Simulation summary

low-cristobalite SiO2(101) carrying 4.9 single (Q³) SiOH groups per 100 Å², reaction O-In(acac)2* + H2O → O-In(OH)(acac)* + Hacac (co-reactant's ligand exchange; following O-H* + In(acac)3 → O-In(acac)2* + Hacac; the grafted In is bonded to one O and one OH of the surface), cell area 1.63 nm²
functional: RPBE//r²SCAN+rVV10
remark: not checked against measurements
initial-state adsorption energy ΔE_ads (negative if energetically favourable): -0.31 eV
ΔE_rxn (separated reactants → separated products): 0.31 eV
overall reaction energy at the most favourable site found (isolated reactants → isolated products): 0.04 eV
ΔE (separated reactants → adsorbed products, before desorption): 0.24 eV
E_des of the gas-phase product: 0.07 eV

Nb migration along the Ti-terminated Ir(111)/TiN(111) coincidence interface, coincidence-site match of 16:13 surface cells, θ = 13.9°, TiN strain 0.8%, 0.8%
functional: PBEsol
remark: the same calculation in r2SCAN missed its lab check; an idealized interface; metastable, as the host can rebuild around the defect
solute segregation energy from the preferred site in bulk iridium (negative for binding): 0.14 eV

monoclinic HfO2 in P21/c, Lu on Hf's site next to S on O's site, charge 0, spin 1/2, on the O site with 3 Hf at a mean 2.08 Å, about C1 symmetry, nucleus: O with 3 Hf at 2.06 to 2.23 Å and 1 S at 2.35 Å, 2.35 Å from the atom with the most spin
functional: HSE06
remark: this charge is never the stable one
a_iso(¹⁷O): -55.1 MHz
anisotropic part b of the ¹⁷O hyperfine interaction (A∥ = a_iso + 2b): -46.5 MHz
¹⁷O quadrupole coupling constant: -3.11 MHz
ηQ: 0.30
spin density integrated over the atom's Voronoi cell: 0.276 electrons
s-orbital spin population in the atom's PAW sphere: 0.008 electrons

hexagonal tantalum nitride (TaN) in P-62m, No. 189, B_i diffusion, stable site: B on an N site with the N kicked out, topmost saddle for [001] hopping, B next to 1 N, host N pushed off-site
functional: r²SCAN
remark: rough, from a coarse k-mesh
defect relaxation volume: 11.2 Å^3

4H-SiC, complex of a C-on-Si antisite defect and a vanadium dopant on a Si site, 4H polytype, charge 0, C1 symmetry, atom: the defect's C, with 4 C as neighbours
functional: r²SCAN
highest single-atom vibrational wavenumber with all other atoms frozen: 724 1/cm
middle principal Einstein frequency of the atom with the rest of the lattice held fixed: 690 1/cm
ν̃_E (softest axis, all other atoms fixed): 679 1/cm

hexagonal titanium aluminum carbide (Ti2AlC) in P63/mmc, No. 194, vacancy-assisted Rh migration, substituting for Al, as a complex with a vacant Al site
functional: RPBE on r²SCAN geometries
remark: the same calculation in r2SCAN missed its lab check; diffusion in real samples may be far faster
diffusion activation energy at the equilibrium vacancy concentration, bulk Al reference: 3.36 eV

AlN(10-10) surface with every topmost Al capped by one NH2 and every topmost N by one H, F atom (in F5W; bonded to W; accepting 2 H bonds from N; one of 4 alike) of reacted WF6 (split into F5H2NW (with NH2 from the slab, on N) and F (on Al)), coverage = 1.08/nm2
functional: r²SCAN ΔSCF on r²SCAN+rVV10 geometries
remark: its lab check passed, but had no case like this; other products may be lower
EB(F 1s) (adsorbate-free surface E_vac = 0, calibrated to one experimental line): 689.23 eV

wurtzite AlN with Li on 8.33% of the cation sites and Ta on 8.33% of the cation sites, stress-free, one quasi-random Al40Li4Ta4N48 cell, uniform polarization reversal through the layered hexagonal structure
functional: r²SCAN+rVV10
remark: not checked against measurements
ferroelectric switching barrier: 79.8 meV per formula unit
ΔE(reversed − initial), same dopant site occupancy: -7.9 meV per formula unit
switched charge density along c divided by two (Ps): 119.3 μC/cm²

bare bixbyite Y2O3(111), etch step CH2F2(g) → CH2F (on 1 O and 1 Y) + F (on 3 Y) (CH2F2 breaking its C-F bond), 1.94 nm² cell
functional: r²SCAN+rVV10
remark: not checked against measurements
binding energy of the reactant to the surface (negative if bound): -0.90 eV
ΔE (separated reactants → product): -3.39 eV

CHCCHCHO adsorbed on Pt(111)
functional: rev-vdW-DF2
minimum adsorbate–surface C–Pt distance: 1.99 Å
minimum adsorbate–surface O–Pt distance: 2.12 Å
maximum C-H bond length within the adsorbate: 1.11 Å
longest C–C bond in the adsorbed species: 1.46 Å
C–O bond length in the adsorbate: 1.29 Å

added Zr atom in a-Ta50N32O18, starting positions at the largest voids, after relaxation, mean over sites
functional: PBEsol on r²SCAN geometries
remark: the same calculation in r2SCAN missed its lab check; a learned potential made the glass; an estimate, as the glass settled further at some sites; single hops understate the barrier to diffusion
solution energy at the easiest hop's saddle against bulk Zr: -0.36 eV

the gas-phase dissociation La(NMe2)3⁻ → La(NMe2)2⁻ + NMe2
functional: ωB97M-V//ωB97X-D3(BJ)
remark: not checked against measurements
energy of dissociation at 0 K: 3.12 eV